At the r²SCAN+rVV10 level, Sb2TeS2 (R3m) shows a volume of 27 Å³ per atom.
According to r2SCAN, Nb4InO6 (P4/mmm) has a volume of 13 Å³ per atom.
According to r2SCAN, LuGG garnet has a volume of 11 Å³ per atom.
According to r²SCAN+U, WTaO2F4 (I4/m) has a volume of 16 Å³ per atom.
At the r²SCANh level, W2TiO8 (C2/c) shows a volume of 12 Å³ per atom.
At the r2SCAN level, Co2CaSrN2 (P4/mmm) shows a volume of 16 Å³ per atom.
At the r²SCAN+rVV10 level, Sn3AsTe2 (P-3m1) shows a volume of 29 Å³ per atom.
At the r²SCANh level, NbTaBaO6 (P63) shows a volume of 16 Å³ per atom.